Computed values

Task: estimate the HSE06 result for CdGeAsP in I2₁2₁2₁, orthorhombic.
Answer: total magnetic moment per atom 0.00 μB per atom

Q: What does HSE06 give for SrY2S4 in Pnma (temperature: 300)?
A: The component of the lattice thermal conductivity tensor along c at room temperature (DFT-HSE06, BTE) is 1.88 W/mK.

Q: What does HSE06+D3 give for MgCrO₄ in Cmcm, orthorhombic?
A: The theoretical direct gap E_g^dir is 4.03 eV, the density is 3.31 g/cm3 and the energy above the convex hull of competing phases is 16 meV atom⁻¹.

Q: What does r2SCAN+rVV10 give for KScS2 in R-3m?
A: The theoretical direct gap E_g^dir is 2.84 eV.

Task: estimate the r²SCAN result for Ag₃SnTe₃ in R3̄, rhombohedral.
Answer: ΔH_f -0.12 eV/atom

Q: What does r²SCAN give for dolomite-type MgSn(BO₃)₂?
A: The lattice thermal conductivity along the a axis at room temperature from the Boltzmann transport equation with r2SCAN is 17.69 W/mK, the phonon thermal conductivity along b at room temperature from r²SCAN Boltzmann transport calculations is 17.69 W/mK, the κ_ph ∥ c (300 K, BTE, r2SCAN) is 12.18 W/mK, the phonon mean free path at 50% cumulative lattice thermal conductivity at room temperature (BTE, r2SCAN) is 58.7 nm, the average lattice thermal conductivity κ_L at room temperature without isotope scattering (Boltzmann transport equation, r2SCAN) is 16.60 W/mK and the proportion of heat-carrying phonon scattering due to four-phonon interactions in an r2SCAN BTE calculation at room temperature is 3.0 %.

Task: estimate the AMSET without the carriers' screening of phonons (r2SCAN's bands fitted to HSE06's, with spin-orbit coupling) result for ZnAlAsS in R3m.
Answer: μ_n at 900 K from AMSET 63 cm² V⁻¹ s⁻¹, peak n-type thermoelectric power factor S²σ at 900 K from AMSET 15.4 μW/(cm K²), Seebeck coefficient calculated with AMSET at 900 K and an electron concentration of 10¹⁹ cm⁻³ -256 μV K⁻¹, peak n-type ZT at 900 K with an assumed lattice thermal conductivity 0.45, μ_e (AMSET, 900 K, second-best axis) 63 cm² V⁻¹ s⁻¹ and inverse electron lifetime due to polar phonons in the impurity-free crystal at 900 K 111.9 per ps

Q: What does r²SCAN give for a (001)-oriented surface of BaNdGaO₄ in I4mm, tetragonal (remark: may be polar)?
A: The surface energy σ is 0.98 J m-2.

Q: What does r2SCANh give for AgTeO₃ in P2₁/m, monoclinic?
A: The total magnetic moment per atom is 0.00 μB per atom.

Experiment gives Mg2WO5 (monoclinic) a density of 5.6 g/cm³.
Task: estimate the HSE06 result for Mg₂WO₅ in Cmcm, orthorhombic.
Answer: theoretical direct gap E_g^dir 4.37 eV, theoretical band gap including spin-orbit coupling 3.98 eV, density 5.42 g/cm3 and energy above the convex hull of competing phases 55 meV atom⁻¹

Q: What does PBEsol give for a (100)-oriented surface of TlPaO₃ in Pm3̄m, cubic (remark: may be polar)?
A: The surface energy σ is 1.19 J m-2.

Q: What does PBEsol give for Zr2ZnN in P63/mmc?
A: The ΔH_f is -1.06 eV/atom.